Simulation summary

Calculations on orthorhombic LiNa<sub>3</sub>P<sub>2</sub>O<sub>7</sub> [C222<sub>1</sub>, #20] with r2SCAN meta-GGA (remark: without LO-TO splitting) yield a highest zone-center phonon of 1155 cm-1.

With r2SCAN meta-GGA, we obtain for rhombohedral PbK<sub>4</sub>F<sub>6</sub> [R-3c, #167] (remark: has imaginary modes; without LO-TO splitting) a highest zone-center phonon of 366 cm-1.